Computed values

B3LYP-D4/C-PCM with 12 explicit outer waters run on aqueous [Ba(C2H7O7P2)(H2O)6]⁺, dodecahedral, singlet, ligand bound by 2 phosphoryl O, protonated at alcohol O and phosphoryl O ×3; ligand, in any protonation state: 1-hydroxyethane-1,1-diphosphonate finished: average Ba–O(phosphoryl) bond length = 2.721 Å, Ba–water bond distance (avg.) = 2.863 Å, total number of HBs donated to the outer solvating waters = 9, number of H-bonds accepted by the solute from the outer waters = 8